Computed values

[r2SCANh] La2BiH3 (space group I4/mcm): magnetic moment = 0.00 μB/atom
[r²SCAN] K2Na2Gd4Nb2O13 (space group C2/c): magnetic moment = 0.00 μB/atom
[r2SCAN+rVV10] Eu2GeSe4 (space group P21): magnetic moment = 2.00 μB/atom
[r2SCAN+U+rVV10] VBr2Cl (space group Fddd): magnetic moment = 0.00 μB/atom
[r2SCAN+rVV10] CuC4N3 (space group Ima2): magnetic moment = 0.00 μB/atom
[r2SCANh] FeVO3 (space group R-3): magnetic moment = 0.60 μB/atom [expt.: FeVO3 (phase not stated): saturation moment per atom = 0.03 μB (4.2 K, at 11 kG, weak net moment, vibrating coil magnetometer)]
[r²SCAN] Rb2NaMoCl6 (space group P-6m2): magnetic moment = 0.00 μB/atom
[r2SCAN+U] Bi2NiGaO6 (space group P4mm): magnetic moment = 0.00 μB/atom
[r²SCAN] Fe2Mo3N6 (space group Cm): magnetic moment = 0.00 μB/atom
[HSE06] NaGa4 (space group I4/mmm): magnetic moment = 0.00 μB/atom
[r²SCAN] VBe2 (space group Fd-3m): magnetic moment = 0.00 μB/atom
[r2SCANh] Mg2ZnMoO6 (space group R3): magnetic moment = 0.00 μB/atom